Calculated properties

At the r²SCAN+SOC level, the (010) face of Sr₄In₂PN (space group Amm2) (film 3.9 angstroms in thickness) (remark: doubtful: it includes the strain energy of another functional's geometry) shows a surface energy γ of 0.6 J/m^2.